Simulation summary

Formula; Space group; Method; Result
C10H18CuN6S2; P-1; r2SCAN+rVV10; "Bader volume averaged over Cu sites 12.8 Å^3; Bader volume averaged over C sites 8.3 Å^3; Bader volume averaged over N sites 11.9 Å^3; Bader volume averaged over H sites 6.4 Å^3; Bader volume averaged over S sites 27.2 Å^3"
BiRaO3; C2/m; r2SCAN; "Bader volume averaged over Ra sites 27.0 Å^3; Bader volume averaged over Bi sites 14.4 Å^3; Bader volume averaged over O sites 14.7 Å^3"
PuNa2Te3; C2/m; r2SCAN+rVV10; "Bader volume averaged over Na sites 10.2 Å^3; Bader volume averaged over Pu sites 22.0 Å^3; Bader volume averaged over Te sites 49.3 Å^3"
Sn12Ga4Ba; Im-3; r2SCAN; "Bader volume averaged over Ba sites 29.3 Å^3; Bader volume averaged over Ga sites 20.9 Å^3; Bader volume averaged over Sn sites 29.8 Å^3"
SnGa5Mg6; Cmmm; r2SCAN; "Bader volume averaged over Mg sites 6.9 Å^3; Bader volume averaged over Ga sites 30.5 Å^3; Bader volume averaged over Sn sites 37.8 Å^3"
Fe4Sc3Ge2Si2; Immm; r2SCAN; "Bader volume averaged over Sc sites 11.0 Å^3; Bader volume averaged over Fe sites 13.7 Å^3; Bader volume averaged over Ge sites 23.1 Å^3; Bader volume averaged over Si sites 17.2 Å^3"
CrGeOS; Cm; r2SCAN; "Bader volume averaged over Cr sites 12.4 Å^3; Bader volume averaged over Ge sites 18.5 Å^3; Bader volume averaged over O sites 14.4 Å^3; Bader volume averaged over S sites 25.2 Å^3"
Ti4CoSe8; C2/m; r2SCAN; "Bader volume averaged over Co sites 11.7 Å^3; Bader volume averaged over Ti sites 9.7 Å^3; Bader volume averaged over Se sites 26.9 Å^3"
NbRbOI4; C2; r2SCAN+rVV10; "Bader volume averaged over Rb sites 27.4 Å^3; Bader volume averaged over Nb sites 12.8 Å^3; Bader volume averaged over O sites 15.7 Å^3; Bader volume averaged over I sites 45.5 Å^3"
Sc2TaRu3; Cmmm; r2SCAN; "Bader volume averaged over Sc sites 9.8 Å^3; Bader volume averaged over Ta sites 13.6 Å^3; Bader volume averaged over Ru sites 21.0 Å^3"
C24H18N10O10; P-1; r2SCAN+rVV10; "Bader volume averaged over C sites 9.4 Å^3; Bader volume averaged over H sites 5.1 Å^3; Bader volume averaged over O sites 16.2 Å^3; Bader volume averaged over N sites 11.6 Å^3"
Mn2BiKCl8; P-1; r2SCAN+U+rVV10; "Bader volume averaged over K sites 20.5 Å^3; Bader volume averaged over Bi sites 20.4 Å^3; Bader volume averaged over Mn sites 12.7 Å^3; Bader volume averaged over Cl sites 31.9 Å^3"